Relaxed structures from a DFT study of Sn at the coincidence interface of Ru(0001) with N-terminated WC-type TaN(0001)

They can include metastable forms and reference structures, such as a clean host or a free molecule. Learned potentials proposed many of the starting structures, and made any amorphous part.

A periodic cell (N52Ru95SnTa39), relaxed in r2SCAN with the first 42 atoms held:
187
Lattice="10.8172 0 0 -5.4086 9.368 0 -5.4086 3.1227 22.3276" pbc="T T T"
Ta 5.382 3.135 19.034
Ta -2.513 3.827 19.01
Ta 0.411 4.533 19.034
Ta 3.305 5.283 19.022
Ta -4.585 6.02 19.01
Ta -1.65 6.718 19.01
Ta 1.244 7.453 19.029
Ta -6.669 8.159 19.029
Ta -3.723 8.896 19.034
Ta -0.824 9.621 19.022
Ta -8.732 10.321 19.029
Ta -5.82 11.028 19.022
Ta -2.916 11.767 19.061
N -2.916 5.522 20.111
N -0.888 3.342 20.158
N -5.817 4.856 20.158
N -0.02 6.228 20.165
N -4.975 7.676 20.165
N -2.042 8.367 20.158
N -9.161 12.029 20.165
N 2.049 4.13 20.273
N 2.893 6.957 20.268
N 0.831 9.142 20.268
N -7.063 9.834 20.268
N -4.194 10.517 20.273
N -1.194 11.285 20.273
Ru 2.553 5.537 21.945
Ru -0.228 10.146 21.945
Ru -5.663 10.25 21.945
Ru 3.923 3.107 22.012
Ru 1.165 3.283 22.012
Ru -6.988 7.843 22.005
Ru 1.131 7.888 22.005
Ru -8.298 10.202 22.005
Ru -3.017 10.175 22.012
Ru -4.207 3.129 22.051
Ru -1.509 3.239 22.06
Ru -5.596 5.445 22.06
Ru -2.916 5.522 22.095
Ru -0.198 5.599 22.051
Ru -4.342 7.836 22.051
Ru -1.642 7.881 22.06
Ru 7.917 0.838 1.749
Ru -1.559 3.187 1.749
Ru -2.915 5.527 1.733
Ru -1.564 7.871 1.746
Ru 1.14 7.883 1.745
Ru 3.835 7.858 1.746
Ru -0.219 0.835 1.793
Ru 2.489 0.842 1.796
Ru 5.211 0.841 1.786
Ru 1.147 3.191 1.795
Ru 3.851 3.178 1.798
Ru 6.575 3.173 1.758
Ru 2.494 5.538 1.785
Ru 5.199 5.522 1.752
Ru -0.213 5.553 1.753
Ru -4.286 7.853 1.754
Ru -0.2 2.407 3.895
Ru 2.5 2.408 3.925
Ru 5.202 2.41 3.903
Ru 7.917 2.403 3.888
Ru 3.844 4.743 3.899
Ru 6.555 4.745 3.863
Ru -1.557 4.755 3.856
Ru 1.145 4.753 3.896
Ru -2.914 7.095 3.858
Ru -0.207 7.104 3.872
Ru 2.486 7.094 3.897
Ru 5.195 7.086 3.88
Ru -4.263 9.433 3.899
Ru -1.557 9.444 3.894
Ru 1.147 9.441 3.897
Ru 3.853 9.424 3.905
Ru 2.512 0.862 6.042
Ru 7.894 0.859 6.025
Ru -1.569 3.205 6.017
Ru 1.163 3.21 6.034
Ru 6.57 3.192 6.045
Ru -2.911 5.537 6.013
Ru 2.497 5.55 6.045
Ru 5.206 5.541 6.037
Ru -0.21 5.55 6.029
Ru -4.265 7.862 6.025
Ru -1.559 7.88 6.024
Ru 1.148 7.887 6.033
Ru 3.846 7.864 6.024
Ru -0.208 0.849 6.056
Ru 5.213 0.851 6.056
Ru 3.853 3.191 6.065
Ru -0.204 2.458 8.096
Ru -1.564 4.77 8.126
Ru 6.556 4.763 8.137
Ru -2.91 7.1 8.126
Ru -4.233 9.435 8.113
Ru 3.813 9.418 8.12
Ru 2.484 2.412 8.209
Ru 5.212 2.41 8.182
Ru 7.925 2.4 8.183
Ru 1.144 4.779 8.165
Ru 3.846 4.766 8.169
Ru -0.201 7.117 8.151
Ru 2.497 7.115 8.182
Ru 5.195 7.106 8.15
Ru -1.554 9.454 8.181
Ru 1.152 9.454 8.196
Ru 3.887 3.142 10.21
Ru 6.625 3.171 10.219
Ru -1.504 3.285 10.235
Ru -2.914 5.545 10.178
Ru 5.203 5.453 10.22
Ru -0.214 5.632 10.205
Ru 2.508 5.553 10.244
Ru -4.331 7.803 10.223
Ru -1.654 7.918 10.21
Ru 1.233 3.368 10.255
Ru 3.838 7.775 10.297
Ru 1.1 7.906 10.282
Sn -5.636 10.247 10.281
Ru -0.277 10.232 10.314
Ru -2.934 10.26 10.299
Ru 2.485 10.274 10.371
N 4.175 1.896 12.013
N 2.037 4.045 12.048
N 2.918 6.935 12.002
N 0.82 9.111 11.989
N 7.034 2.641 12.107
N -0.873 3.283 12.14
N 4.994 4.838 12.114
N -0.019 6.174 12.117
N -4.955 7.705 12.122
N -2.056 8.356 12.12
N -7.111 9.849 12.074
N -4.186 10.548 12.083
N -2.921 5.514 12.157
Ta 1.247 7.433 13.237
Ta 2.495 2.383 13.264
Ta 5.378 3.115 13.253
Ta -2.513 3.816 13.26
Ta 0.405 4.519 13.265
Ta 3.301 5.268 13.25
Ta -4.591 6.009 13.258
Ta -1.652 6.701 13.266
Ta -6.678 8.148 13.259
Ta -3.73 8.891 13.275
Ta -0.829 9.598 13.254
Ta 2.066 10.305 13.267
Ta -5.837 11.019 13.327
N -3.757 2.63 14.74
N 2.069 4.061 14.737
N 4.971 4.799 14.741
N -0.001 6.229 14.743
N 2.897 6.952 14.719
N -5.002 7.678 14.748
N -2.068 8.401 14.75
N 0.828 9.113 14.722
N -7.087 9.823 14.748
N -1.253 11.283 14.734
N -0.841 3.339 14.761
N -2.919 5.513 14.755
N -4.152 10.555 14.759
Ta 5.397 3.116 16.142
Ta -2.505 3.83 16.141
Ta 0.41 4.548 16.148
Ta 3.316 5.272 16.139
Ta -4.587 5.998 16.138
Ta -1.665 6.716 16.14
Ta 1.242 7.435 16.137
Ta -6.666 8.153 16.145
Ta -0.834 9.602 16.142
Ta 2.072 10.317 16.147
Ta 2.493 2.391 16.156
Ta -3.743 8.879 16.151
Ta -5.828 11.033 16.159
N -3.754 2.631 17.541
N -0.836 3.339 17.542
N 4.969 4.803 17.535
N -2.919 5.517 17.522
N 0 6.238 17.54
N -5 7.681 17.541
N -2.069 8.41 17.538
N 2.07 4.068 17.564
N 2.896 6.958 17.558
N 0.832 9.127 17.559
N -7.076 9.829 17.564
N -4.152 10.559 17.569
N -1.256 11.292 17.563

A periodic cell (N52Ru95SnTa39), relaxed in r2SCAN with the first 42 atoms held:
187
Lattice="10.8172 0 0 -5.4086 9.368 0 -5.4086 3.1227 22.3276" pbc="T T T"
Ta 5.382 3.135 19.034
Ta -2.513 3.827 19.01
Ta 0.411 4.533 19.034
Ta 3.305 5.283 19.022
Ta -4.585 6.02 19.01
Ta -1.65 6.718 19.01
Ta 1.244 7.453 19.029
Ta -6.669 8.159 19.029
Ta -3.723 8.896 19.034
Ta -0.824 9.621 19.022
Ta -8.732 10.321 19.029
Ta -5.82 11.028 19.022
Ta -2.916 11.767 19.061
N -2.916 5.522 20.111
N -0.888 3.342 20.158
N -5.817 4.856 20.158
N -0.02 6.228 20.165
N -4.975 7.676 20.165
N -2.042 8.367 20.158
N -9.161 12.029 20.165
N 2.049 4.13 20.273
N 2.893 6.957 20.268
N 0.831 9.142 20.268
N -7.063 9.834 20.268
N -4.194 10.517 20.273
N -1.194 11.285 20.273
Ru 2.553 5.537 21.945
Ru -0.228 10.146 21.945
Ru -5.663 10.25 21.945
Ru 3.923 3.107 22.012
Ru 1.165 3.283 22.012
Ru -6.988 7.843 22.005
Ru 1.131 7.888 22.005
Ru -8.298 10.202 22.005
Ru -3.017 10.175 22.012
Ru -4.207 3.129 22.051
Ru -1.509 3.239 22.06
Ru -5.596 5.445 22.06
Ru -2.916 5.522 22.095
Ru -0.198 5.599 22.051
Ru -4.342 7.836 22.051
Ru -1.642 7.881 22.06
Ru -1.56 3.18 1.746
Ru -2.915 5.522 1.742
Ru 5.197 5.52 1.746
Ru -1.564 7.867 1.746
Ru -0.22 0.829 1.786
Ru 2.487 0.839 1.794
Ru 5.211 0.834 1.786
Ru 7.916 0.833 1.751
Ru 1.146 3.186 1.794
Ru 3.849 3.174 1.794
Ru 6.575 3.17 1.753
Ru -0.214 5.549 1.753
Ru 2.491 5.534 1.786
Ru -4.288 7.848 1.752
Ru 1.139 7.877 1.75
Ru 3.836 7.855 1.75
Ru -0.2 2.396 3.893
Ru 2.494 2.399 3.919
Ru 5.198 2.397 3.894
Ru 7.913 2.392 3.889
Ru -1.556 4.741 3.862
Ru 1.145 4.74 3.893
Ru 3.839 4.734 3.894
Ru 6.55 4.736 3.862
Ru -2.918 7.087 3.862
Ru -0.208 7.093 3.889
Ru 2.488 7.086 3.902
Ru 5.189 7.078 3.889
Ru -4.266 9.427 3.894
Ru -1.562 9.435 3.894
Ru 1.149 9.43 3.902
Ru 3.849 9.417 3.903
Ru -1.561 3.168 6.013
Ru 6.558 3.166 6.016
Ru -2.913 5.523 6.013
Ru -0.199 5.534 6.016
Ru 2.495 5.535 6.049
Ru 5.189 5.529 6.014
Ru -4.281 7.867 6.016
Ru -1.549 7.871 6.013
Ru -5.628 10.201 6.049
Ru -0.198 10.201 6.049
Ru 1.142 3.187 6.054
Ru 3.853 3.178 6.053
Ru 1.144 7.868 6.05
Ru 3.844 7.864 6.051
Ru -2.917 10.202 6.054
Ru 2.498 10.204 6.051
Ru -1.541 4.729 8.072
Ru 6.532 4.731 8.072
Ru -2.911 7.106 8.071
Ru -0.207 2.387 8.161
Ru 2.496 2.399 8.182
Ru 5.201 2.383 8.161
Ru 7.908 2.395 8.162
Ru 1.158 4.75 8.162
Ru 3.837 4.748 8.162
Ru -0.207 7.087 8.161
Ru 2.493 7.089 8.201
Ru 5.196 7.083 8.161
Ru -4.279 9.434 8.162
Ru -1.55 9.432 8.162
Ru 1.15 9.425 8.201
Ru 3.845 9.42 8.201
Ru 3.895 3.116 10.207
Ru 6.585 3.102 10.234
Ru -1.453 3.191 10.216
Ru 1.178 3.253 10.21
Ru 5.157 5.424 10.217
Ru -0.158 5.589 10.234
Ru -4.347 7.875 10.235
Ru -1.622 7.95 10.216
Ru -2.99 10.199 10.209
Sn -2.913 5.522 10.26
Ru 2.523 5.47 10.325
Ru 3.863 7.792 10.291
Ru 1.074 7.889 10.29
Ru -0.268 10.209 10.325
Ru -5.585 10.256 10.323
Ru 2.553 10.254 10.29
N 4.194 1.929 12.012
N 2.049 4.106 12.012
N 2.903 6.953 11.983
N 0.823 9.135 11.983
N -7.064 9.846 11.984
N -4.172 10.53 12.012
N 7.057 2.679 12.122
N -0.924 3.345 12.141
N 5.021 4.885 12.14
N -0.031 6.212 12.122
N -4.955 7.673 12.121
N -2.025 8.334 12.14
N -2.915 5.521 12.293
Ta 2.493 2.399 13.222
Ta 3.304 5.279 13.246
Ta 1.25 7.449 13.236
Ta -6.668 8.165 13.236
Ta -0.828 9.624 13.246
Ta 2.08 10.318 13.237
Ta -5.815 11.03 13.246
Ta 5.387 3.135 13.253
Ta -2.513 3.822 13.334
Ta 0.408 4.537 13.254
Ta -4.588 6.023 13.333
Ta -1.645 6.719 13.335
Ta -3.725 8.892 13.252
N 2.071 4.071 14.725
N 2.901 6.964 14.712
N 0.834 9.131 14.712
N -7.074 9.838 14.712
N -4.153 10.566 14.725
N -1.257 11.296 14.725
N -3.758 2.628 14.753
N -0.831 3.34 14.759
N 4.969 4.807 14.758
N -2.916 5.522 14.816
N 0.012 6.239 14.753
N -5.002 7.698 14.753
N -2.068 8.418 14.758
Ta 2.492 2.399 16.141
Ta 5.395 3.121 16.145
Ta 0.416 4.552 16.145
Ta 3.316 5.28 16.139
Ta 1.247 7.445 16.137
Ta -6.663 8.165 16.137
Ta -3.742 8.893 16.145
Ta -0.832 9.613 16.139
Ta 2.076 10.323 16.137
Ta -5.823 11.04 16.139
Ta -2.501 3.832 16.161
Ta -4.587 6.007 16.161
Ta -1.66 6.726 16.161
N -3.755 2.63 17.544
N -0.828 3.338 17.541
N 4.966 4.805 17.54
N -2.916 5.522 17.536
N 0.008 6.242 17.544
N -5.001 7.694 17.544
N -2.069 8.421 17.541
N 2.07 4.07 17.561
N 2.898 6.964 17.556
N 0.835 9.133 17.556
N -7.073 9.836 17.556
N -4.152 10.566 17.561
N -1.258 11.297 17.56

A periodic cell (N52Ru95SnTa39), relaxed in r2SCAN with the first 42 atoms held:
187
Lattice="10.8172 0 0 -5.4086 9.368 0 -5.4086 3.1227 22.3276" pbc="T T T"
Ta 5.382 3.135 19.034
Ta -2.513 3.827 19.01
Ta 0.411 4.533 19.034
Ta 3.305 5.283 19.022
Ta -4.585 6.02 19.01
Ta -1.65 6.718 19.01
Ta 1.244 7.453 19.029
Ta -6.669 8.159 19.029
Ta -3.723 8.896 19.034
Ta -0.824 9.621 19.022
Ta -8.732 10.321 19.029
Ta -5.82 11.028 19.022
Ta -2.916 11.767 19.061
N -2.916 5.522 20.111
N -0.888 3.342 20.158
N -5.817 4.856 20.158
N -0.02 6.228 20.165
N -4.975 7.676 20.165
N -2.042 8.367 20.158
N -9.161 12.029 20.165
N 2.049 4.13 20.273
N 2.893 6.957 20.268
N 0.831 9.142 20.268
N -7.063 9.834 20.268
N -4.194 10.517 20.273
N -1.194 11.285 20.273
Ru 2.553 5.537 21.945
Ru -0.228 10.146 21.945
Ru -5.663 10.25 21.945
Ru 3.923 3.107 22.012
Ru 1.165 3.283 22.012
Ru -6.988 7.843 22.005
Ru 1.131 7.888 22.005
Ru -8.298 10.202 22.005
Ru -3.017 10.175 22.012
Ru -4.207 3.129 22.051
Ru -1.509 3.239 22.06
Ru -5.596 5.445 22.06
Ru -2.916 5.522 22.095
Ru -0.198 5.599 22.051
Ru -4.342 7.836 22.051
Ru -1.642 7.881 22.06
Ru -2.915 5.524 1.734
Ru 5.199 5.516 1.748
Ru -0.222 0.832 1.789
Ru 2.489 0.84 1.795
Ru 5.208 0.837 1.784
Ru 7.92 0.832 1.752
Ru -1.559 3.186 1.754
Ru 1.148 3.19 1.795
Ru 3.85 3.175 1.799
Ru 6.572 3.172 1.755
Ru -0.214 5.55 1.758
Ru 2.491 5.532 1.784
Ru -4.287 7.851 1.761
Ru -1.566 7.868 1.752
Ru 1.14 7.88 1.755
Ru 3.835 7.859 1.753
Ru -0.202 2.41 3.886
Ru 2.497 2.404 3.929
Ru 5.198 2.403 3.906
Ru 7.913 2.404 3.872
Ru -1.557 4.746 3.863
Ru 1.143 4.745 3.899
Ru 3.84 4.736 3.904
Ru 6.552 4.737 3.863
Ru -2.919 7.091 3.865
Ru -0.208 7.099 3.881
Ru 2.481 7.084 3.893
Ru 5.196 7.072 3.869
Ru -4.258 9.424 3.89
Ru -1.563 9.437 3.899
Ru 1.14 9.432 3.894
Ru 3.852 9.419 3.924
Ru -0.19 0.856 5.994
Ru 7.887 0.856 5.989
Ru -1.562 3.193 6.035
Ru 6.565 3.187 6.039
Ru -2.914 5.529 6.009
Ru -0.21 5.536 6.032
Ru 5.206 5.523 6.03
Ru 3.841 7.838 5.99
Ru -4.268 7.867 6.035
Ru -1.563 7.871 6.032
Ru 1.147 7.876 6.046
Ru 1.142 3.198 6.055
Ru 3.856 3.184 6.07
Ru 2.49 5.537 6.054
Ru -2.916 10.204 6.056
Ru -0.205 10.208 6.054
Ru 6.552 4.747 8.142
Ru -1.563 4.758 8.135
Ru -2.917 7.091 8.138
Ru -0.198 2.446 8.181
Ru 2.488 2.407 8.194
Ru 5.216 2.392 8.194
Ru 7.896 2.442 8.171
Ru 1.152 4.757 8.194
Ru 3.843 4.762 8.189
Ru -0.2 7.1 8.156
Ru 2.463 7.055 8.21
Ru 5.229 7.059 8.161
Ru -4.237 9.428 8.189
Ru -1.557 9.443 8.191
Ru 1.096 9.426 8.209
Sn 3.84 9.418 8.254
Ru 3.88 3.119 10.219
Ru 1.186 3.25 10.23
Ru 6.618 3.166 10.233
Ru -1.485 3.262 10.222
Ru 5.211 5.427 10.232
Ru -2.912 5.533 10.189
Ru -0.218 5.622 10.223
Ru -4.324 7.827 10.226
Ru -1.648 7.907 10.225
Ru -2.975 10.228 10.223
Ru 2.521 5.475 10.324
Ru 1.089 7.886 10.28
Ru -0.276 10.208 10.341
Ru 3.877 7.739 10.423
Ru 2.492 10.277 10.43
Ru -5.568 10.321 10.467
N 4.192 1.915 12.024
N 2.061 4.091 12.028
N 2.92 6.933 12.038
N 0.851 9.128 11.986
N -7.054 9.845 11.992
N -4.191 10.52 12.035
N 7.04 2.668 12.12
N -0.885 3.342 12.136
N 5 4.846 12.132
N -0.007 6.18 12.122
N -4.982 7.688 12.112
N -2.048 8.356 12.129
N -2.919 5.517 12.165
Ta 2.496 2.388 13.227
Ta 1.248 7.441 13.244
Ta 5.384 3.115 13.265
Ta -2.51 3.821 13.266
Ta 0.421 4.524 13.27
Ta 3.309 5.269 13.269
Ta -4.584 6.015 13.268
Ta -1.647 6.708 13.266
Ta -6.671 8.157 13.27
Ta -3.732 8.885 13.264
Ta -0.821 9.61 13.253
Ta 2.082 10.314 13.263
Ta -5.821 11.029 13.279
N -3.753 2.628 14.745
N 2.073 4.062 14.737
N 0.004 6.233 14.745
N 2.9 6.957 14.729
N -4.996 7.685 14.745
N -2.068 8.407 14.746
N 0.835 9.124 14.719
N -7.077 9.834 14.728
N -4.152 10.557 14.736
N -1.255 11.285 14.73
N -0.835 3.337 14.755
N 4.975 4.802 14.75
N -2.915 5.517 14.758
Ta 2.494 2.393 16.146
Ta 5.399 3.117 16.145
Ta -2.501 3.831 16.143
Ta 0.414 4.549 16.147
Ta 3.318 5.275 16.146
Ta -4.584 6.001 16.142
Ta -1.662 6.72 16.141
Ta 1.245 7.44 16.141
Ta -6.662 8.159 16.147
Ta -3.741 8.884 16.146
Ta -0.832 9.605 16.14
Ta 2.077 10.321 16.145
Ta -5.824 11.036 16.149
N -3.752 2.632 17.541
N -0.833 3.339 17.539
N 4.971 4.804 17.538
N -2.916 5.519 17.522
N 0.002 6.239 17.541
N -4.998 7.686 17.541
N -2.068 8.413 17.537
N 2.07 4.067 17.563
N 2.897 6.961 17.56
N 0.833 9.13 17.558
N -7.073 9.834 17.562
N -4.151 10.562 17.563
N -1.257 11.293 17.561

A slab (N52Ru95SnTa39), relaxed in r2SCAN with the first 42 atoms held:
187
Lattice="10.8172 0 0 -5.4086 9.368 0 0 0 33.39" pbc="T T F"
Ta 4.583 0.255 13.347
Ta -0.413 1.661 13.347
Ta 8.302 3.828 13.335
Ta 3.303 5.285 13.347
Ta 6.23 6.021 13.335
Ta -1.652 6.719 13.335
Ta 7.492 0.954 13.354
Ta 2.491 2.4 13.387
Ta 5.381 3.136 13.359
Ta 0.409 4.535 13.359
Ta 1.243 7.454 13.354
Ta 4.147 8.16 13.354
Ta -3.725 8.898 13.359
N -2.918 5.523 14.436
N 7.064 2.662 14.49
N -0.89 3.343 14.483
N 4.998 4.857 14.483
N -0.022 6.229 14.49
N 5.84 7.677 14.49
N -2.044 8.369 14.483
N 9.161 0.468 14.593
N 1.214 1.15 14.598
N 4.213 1.919 14.598
N 2.047 4.132 14.598
N 2.891 6.958 14.593
N 0.83 9.143 14.593
Ru 2.39 0.808 16.337
Ru 5.179 0.779 16.27
Ru 7.926 0.835 16.33
Ru -0.256 0.883 16.27
Ru 3.921 3.108 16.337
Ru 1.163 3.284 16.337
Ru 2.551 5.538 16.27
Ru 3.827 7.844 16.33
Ru 1.129 7.889 16.33
Ru 6.608 3.131 16.376
Ru -1.511 3.24 16.385
Ru 5.219 5.446 16.385
Ru -2.918 5.523 16.42
Ru -0.2 5.601 16.376
Ru -4.344 7.837 16.376
Ru -1.644 7.882 16.385
N 9.145 0.488 6.511
N 1.24 1.208 6.516
N 4.154 1.928 6.516
N 7.065 2.648 6.507
N -0.841 3.37 6.507
N 2.074 4.09 6.516
N 4.987 4.812 6.508
N -2.919 5.531 6.499
N -0.005 6.25 6.507
N 2.907 6.973 6.511
N 5.818 7.695 6.507
N -2.087 8.412 6.507
N 0.825 9.133 6.511
Ta 4.567 0.24 7.512
Ta 7.479 0.962 7.51
Ta -0.422 1.685 7.512
Ta 2.49 2.402 7.523
Ta 5.399 3.123 7.512
Ta 8.312 3.844 7.502
Ta 0.411 4.561 7.512
Ta 3.324 5.283 7.512
Ta 6.235 6.008 7.502
Ta -1.67 6.725 7.502
Ta 1.243 7.444 7.51
Ta 4.155 8.171 7.509
Ta -3.749 8.891 7.512
N 9.148 0.476 9.092
N 1.248 1.2 9.1
N 4.152 1.922 9.1
N 7.063 2.636 9.089
N -0.834 3.356 9.09
N 2.074 4.076 9.1
N 4.981 4.8 9.09
N -2.918 5.522 9.082
N 0 6.241 9.089
N 2.905 6.964 9.092
N 5.819 7.689 9.089
N -2.083 8.41 9.09
N 0.828 9.126 9.093
Ta 4.573 0.242 10.469
Ta 7.484 0.959 10.468
Ta -0.419 1.676 10.469
Ta 2.491 2.4 10.486
Ta 5.4 3.123 10.469
Ta 8.315 3.838 10.456
Ta 0.411 4.558 10.469
Ta 3.319 5.282 10.469
Ta 6.233 6.005 10.456
Ta -1.667 6.724 10.456
Ta 1.243 7.445 10.468
Ta 4.155 8.164 10.468
Ta -3.746 8.887 10.469
N -2.918 5.523 11.846
N 9.152 0.469 11.89
N 1.253 1.196 11.896
N 4.152 1.93 11.896
N 7.067 2.638 11.869
N -0.836 3.344 11.866
N 2.068 4.074 11.896
N 4.972 4.81 11.866
N -0.003 6.244 11.869
N 2.897 6.965 11.89
N 5.817 7.686 11.869
N -2.072 8.415 11.866
N 0.832 9.134 11.89
Ru 1.137 1.633 18.401
Ru 3.83 1.61 18.4
Ru 6.528 1.603 18.409
Ru 9.247 1.62 18.404
Ru -0.202 3.96 18.437
Ru 2.502 3.954 18.42
Ru 5.185 3.954 18.438
Ru 1.16 6.295 18.41
Ru 3.848 6.304 18.404
Ru -0.214 8.642 18.407
Ru 2.491 8.646 18.388
Ru -2.921 8.661 18.442
Ru 5.19 8.67 18.411
Ru 7.892 3.961 18.452
Ru -1.56 6.297 18.453
Ru 6.548 6.309 18.453
Ru -0.216 0.848 20.54
Ru 5.186 0.83 20.539
Ru 7.896 0.84 20.531
Ru 2.5 5.519 20.539
Ru 1.136 7.861 20.527
Ru 3.846 7.865 20.529
Ru 2.481 0.843 20.578
Ru -1.568 3.187 20.556
Ru 1.144 3.185 20.562
Ru 3.843 3.172 20.563
Ru 6.55 3.175 20.556
Ru -2.919 5.524 20.574
Ru -0.21 5.528 20.571
Ru 5.2 5.519 20.569
Ru -4.276 7.865 20.56
Ru -1.572 7.86 20.56
Ru 1.135 1.619 22.709
Ru 3.842 1.62 22.708
Ru 6.546 1.616 22.705
Ru 9.249 1.616 22.701
Ru -0.213 3.961 22.703
Ru 2.488 3.962 22.722
Ru 5.192 3.961 22.703
Ru 7.897 3.96 22.705
Ru -1.561 6.301 22.717
Ru 1.139 6.307 22.703
Ru 3.838 6.304 22.699
Ru 6.54 6.304 22.715
Ru -0.212 8.648 22.699
Ru 2.488 8.646 22.692
Ru 5.189 8.647 22.702
Ru -2.92 8.652 22.712
Ru -0.218 0.836 24.831
Ru 5.193 0.836 24.831
Ru 7.896 0.837 24.833
Ru -1.571 3.181 24.833
Ru 1.142 3.183 24.816
Ru 3.833 3.184 24.816
Ru 6.546 3.18 24.833
Ru -2.923 5.525 24.837
Ru 2.487 5.518 24.809
Ru 5.187 5.519 24.85
Ru -4.273 7.864 24.835
Ru -1.57 7.865 24.834
Ru 1.133 7.868 24.83
Ru 3.84 7.866 24.83
Ru 2.487 0.845 24.854
Ru -0.211 5.52 24.852
Ru 1.092 1.552 26.908
Ru 3.878 1.552 26.907
Ru 6.537 1.621 26.877
Ru 9.255 1.623 26.879
Ru -0.295 3.961 26.903
Ru 5.269 3.958 26.903
Ru 7.896 3.968 26.872
Ru -1.557 6.298 26.885
Ru 6.528 6.296 26.887
Ru 1.099 6.375 26.904
Ru 3.876 6.372 26.902
Ru -0.222 8.642 26.875
Ru 2.487 8.638 26.875
Ru 5.198 8.642 26.874
Ru -2.924 8.662 26.888
Sn 2.486 3.961 27.348
